r²SCAN predicts that Mg6AgAu3 in P2_1/m has a formation energy of -0.44 eV/atom. r²SCAN gives Sc3PtZn3Si2 in P-62m a formation energy of -0.81 eV/atom. r²SCAN predicts that Na2PtIr2S6 in C2/m has a formation energy of -0.76 eV/atom. r²SCAN+U predicts that MgNi2O4 in Cm has a formation energy of -1.54 eV/atom.